Computed values

At the r²SCAN ΔSCF level, a Zn atom (neighbours O at 1.92, 1.95, 2.05 and 2.12 Å; nearest metal Zn at 2.80 Å; 2.23 Å from the defect) at interstitial H (charge +1; as a hydroxyl; nearest metals Zn at 2.2 Å, In at 2.5 Å, Zn at 2.5 Å, In at 2.5 Å and In at 2.6 Å) in a-In–Ga–Zn–O with cation ratio In:Ga:Zn = 5:1:6 (remark: not checked against measurements; a learned potential made the glass; without the cell's charged background, about 0.2 eV higher per unit of positive charge) shows a Zn 2p BE shift vs. mean Zn BE of the defect-free film of 0.41 eV.

According to HSE06 on r²SCAN geometries, an O atom (bonded to 1 In and 2 Ga; 3.08 Å from the defect) at an O vacancy holding one H (charge +1; as H on metal; the missing O was bonded to 1 In and 2 Ga; nearest metals Ga at 1.8 Å, In at 2.2 Å, Ga at 2.5 Å, Ga at 3.4 Å and Ga at 3.8 Å) in a-In–Ga–Zn–O with cation ratio In:Ga:Zn = 2:3:1 (remark: such values missed their lab check; a learned potential made the glass) has a ¹⁷O NMR quadrupolar coupling parameter C_Q of 5.58 MHz.

According to DFT-PBEsol, the band of the O-H stretch of OH bonded to Si (3 modes per cell) at the reacting site after the step O-H* + HfCl4 → O-HfCl3* + HCl on Si(111) with each topmost Si atom capped by a single OH group (A_cell = 1.2 nm²) (remark: an idealized termination; the product may have lower forms) has an intensity-weighted band centre (harmonic) of 3666 cm⁻¹.

According to rev-vdW-DF2, the reaction AlH(CH3)2* → AlH(CH3)* + CH3* on Al-terminated RuAl(100) precovered with 3.1 (Cp) per nm² (1.61 nm² cell) (remark: this method puts whole depositions too far uphill; an adsorbed state may be short-lived) has a reaction energy at infinite separation of the adsorbed species of -0.10 eV.

According to r²SCAN on r²SCAN+rVV10 geometries, a surface Ru atom (bonded to 9 Ru, and to C of the adsorbate; level with the adsorbate-free surface's top heavy atom; one of 9 alike) beside the adsorbed product of the step AlMe2* → AlMe* + Me* (earlier: AlMe3 monomer dissociates at its bond to Me) on bare (0001)-oriented ruthenium surface (θ = 0.99 nm⁻²) (remark: one Me had left the Al atom beforehand, which the equation doesn't show; the product may have lower forms) has a Bader charge on Ru in the ground state of 0.07 e, a final-state partial charge on Ru from Bader analysis, including the charge of the core hole of -0.22 e and a range of initial-state Ru 3d5/2 core-level shifts among like atoms (max − min) of 0.12 eV.

According to harmonic transition-state theory on rev-vdW-DF2, the reaction Co(tmeda)Cl2* → Co(CH3N(CH2)CH2CH2N(CH3)CH3)Cl2* + H* on Si-terminated CoSi2(111) precovered with 8.1 Cl per nm² (1.49 nm² cell, tmeda: tetramethylethylenediamine) (remark: this method missed its lab check on clean surfaces' barriers; the barrier may be far too high, as the path may not begin at the reactant's lowest pose; the surface itself rearranges; may be too fast, as any rise to the separated fragments isn't counted) has a base-10 logarithm of the reaction probability per incident gas molecule at 300 °C, if not blocked by the layer of -19.1.

At the hybrid DFT (HSE06) level, Ni substituting for Mg (Ni_{Mg}) in magnesium oxide (MgO) (Fm-3m) (charge 0, spin 1, about Oh symmetry, nucleus: O with 5 Mg at 2.10 Å and 1 Ni at 2.11 Å, 2.11 Å from the atom with the most spin, mean of 6 alike) shows a PAW-sphere p spin population of the atom of 0.037 electrons.

According to LDA on rescaled PBEsol geometries, the [001] step on the (110) surface of rhodium (Rh) (Fm-3m) (obtained from the unreconstructed stepped (650) surface with single-layer steps and 14.7 Å terraces) (remark: the same calculation in r2SCAN+rVV10 missed its lab check; not converged with the slab's thickness or the k-mesh) has a formation energy per step-edge period of 301 meV and a step energy per unit length of 80.2 meV/Å.

At the transition-state theory with Eckart tunneling on ωB97M-V//ωB97X-D3(BJ) level, the abstraction reaction Ni(TMEDA)Cl2 + F -> Ni(CH3N(CH3)CH2CHN(CH3)CH3)Cl2 + HF (gas phase) (tmeda: tetramethylethylenediamine) (remark: not checked against measurements; in ωB97M-V at 300 °C it's limited by collisions, so only an upper bound; spin-contaminated; part of the path wasn't followed, so the barrier may be higher; overstated, as the saddle lies below the reactants) shows a high-pressure-limit log₁₀(reaction efficiency per collision) at 100 °C of 0.0, a high-pressure-limit log₁₀(reaction efficiency per collision) at 200 °C of 0.0, a high-pressure-limit log₁₀(reaction efficiency per collision) at 300 °C of 0.0 and a high-pressure-limit log₁₀(reaction efficiency per collision) at 400 °C of 0.0.

According to DD-RSH-CAM, a Ru interstitial defect (Ru_{i}) in AlGa7As8 (F-43m) (ordered alloy) (remark: a lower state may be missing; spin-orbit coupling matters here, and is left out; less sure for a partly filled d or f shell; this method missed its lab check) has a (+1/0) thermodynamic transition level above the valence band edge of 0.58 eV and a (+1/0) thermodynamic transition level below the conduction band edge of 1.13 eV.

According to DFT-PBEsol, Co (Fm-3m) (in shear on (111) along [1-10], other stresses relaxed) has a deformation energy (17.5% strain in shear) of 61.8 meV/atom.

At the r²SCAN ΔSCF on r²SCAN+rVV10 geometries level, an S atom (in ClOS; bonded to O and Cl, and to O of the surface) of reacted SOCl2 (split into ClOS (on Hf and O) and Cl (on Hf)) on clean monoclinic HfO2(-111) slab (θ = 0.76 nm⁻²) (remark: not checked against measurements; other products may be lower) shows an initial-state S 2p3/2 core-level shift vs. S bonded to O and 2 Cl in gas-phase SOCl2 of 0.24 eV.

At the RPBE//rev-vdW-DF2 level, the reaction AlCl* → Al* + Cl* on Al/Rh-terminated RhAl(110) precovered with 5.9 Cl per nm² (lateral cell area: 1.01 nm²) (remark: only an estimate, as no saddle converged; the top lies below the separated reactants or products) shows a ΔΔE_TS (covered − clean, each vs. gas phase) of 1.28 eV.

At the DFT (r2SCAN) level, an O atom (bonded to 1 In and 1 Ga; 2.41 Å from the defect) at interstitial H (charge +1; as a hydroxyl; nearest metals In at 2.5 Å, Ga at 2.6 Å, In at 2.7 Å, In at 2.7 Å and In at 2.7 Å) in a-In–Ga–Zn–O with cation ratio In:Ga:Zn = 3:1:1 (remark: such values missed their lab check; a learned potential made the glass) shows a ¹⁷O NMR quadrupolar coupling parameter C_Q of 4.69 MHz and an EFG asymmetry parameter η of 0.68.

At the DFT-PBEsol level, Pca2_1 Hf0.5Zr0.5O2:(Al,Ti) with 6.25% Al and 3.12% Ti on the cation sublattice and 1.56% charge-compensating V_O on the O sublattice (all stresses relaxed to zero, one SQS model Zr15Hf14Al2TiO63, homogeneous (not domain-wall) switching with polar and spacer layers swapped) (remark: not checked against measurements) shows a ferroelectric switching energy barrier of 39.2 meV per formula unit, an energy offset of the reversed-polarization state from the starting state, without dopant migration of 20.7 meV per formula unit and a Ps = ΔP/2 along the c axis of 43.2 μC cm⁻².

According to rev-vdW-DF2, an ordered monolayer of the carboxylic acid C12H24O3 (R-COOH → RCOO* + ½ H2, R = 11-hydroxyundecyl) on bare (111)-oriented iridium surface (coverage 3.93 molecules nm⁻², 1 per surface cell) (remark: this kind of calculation missed its lab check; such changes were mostly too negative) has a work function change upon coating of -3.13 eV.